AgMnF6 (P-1, no. 2) by r²SCAN+U → net magnetisation per magnetic atom with non-collinear spins allowed 1.00 Bohr magnetons
NiCrO3 (P-1) by r²SCAN+U (remark: the magnetic order is undecided) → maximum atomic magnetic moment μ_max 1.69 Bohr magnetons, magnetization 0.00 T